Calculated properties

We ran ωB97M-V//PBE0-D3(BJ) on the gas-phase reaction Hf(tBu)(OMe)3 → Hf(OMe)3 + tBu (remark: not checked against measurements) and found that its Gibbs free energy of reaction at 700 K and 1 bar is 128 kJ mol⁻¹. We ran ωB97M-V//PBE0-D3(BJ) on the gas-phase reaction W(CO)5(NCMe) → W(CO)4(NCMe) + CO (NCMe: acetonitrile) (remark: this method missed its lab check) and found that its Gibbs free energy of reaction at 700 K and 1 bar is 52 kJ mol⁻¹.